Calculated properties

Calculations on NbAlPbLaO6 in F-43m ((111) biaxial strain, ε = +1%) with DFT-r2SCAN yield a density of states within about 0.2 eV of the Fermi level of 0.518 states/eV per atom, an energy relative to the unstrained cell of 1.051 meV/atom and a mean in-plane stress, positive in tension of 1.823 GPa.
Calculations on ScTaC2 in R-3m (+1.6% biaxial strain in the (0001) plane, other dimensions held) with DFT-PBEsol yield a density of states within about 0.2 eV of the Fermi level of 0.151 states/eV per atom, a mean Fermi velocity of 5.892 10⁵ m/s, an energy relative to the unstrained cell of 11.00 meV/atom and a mean in-plane stress, positive in tension of 9.261 GPa.
Calculations on RuCo5 in Amm2 (+3% biaxial strain in the (100) plane, other dimensions held) with DFT-PBE yield a density of states within about 0.2 eV of the Fermi level of 1.124 states/eV per atom, a spin polarisation near the Fermi level of -20.11 % and a largest spin moment on one atom of 1.724 μB.
With DFT-PBE, we obtain for CoPt3Ge2Si2 in Pm (on the lattice of CoNi3Ge2Si2) a density of states within about 0.2 eV of the Fermi level of 0.235 states/eV per atom.
Calculations on Ni2CoFe in R-3m with LAK yield a density of states within about 0.2 eV of the Fermi level of 0.849 states/eV per atom, a mean Fermi velocity of 3.689 10⁵ m/s, a spin polarisation near the Fermi level of -72.36 % and a largest spin moment on one atom of 2.859 μB.
With optB88-vdW, we obtain for BAl3Sb4 in Pmm2 (external pressure of 4.5 GPa) a density of states within about 0.2 eV of the Fermi level of 0.354 states/eV per atom.
Calculations on Bi2RuAlO6 in R-3 with DFT-PBEsol yield a density of states within about 0.2 eV of the Fermi level of 0.441 states/eV per atom, a spin polarisation near the Fermi level of -86.31 % and a largest spin moment on one atom of 0.718 μB.
With LAK, we obtain for rock-salt TaC in Fm-3m a density of states within about 0.2 eV of the Fermi level of 0.301 states/eV per atom and a mean Fermi velocity of 10.18 10⁵ m/s.